Computed values

With r2SCAN+DMFT at 600 K with a fixed double counting, we obtain for Fe3Ga2 in R-3m a relative DMFT spectral weight of the magnetic ions at the poorer gap edge (taken as 0 for no gap or a gap set by a wide band) of 0.00 %.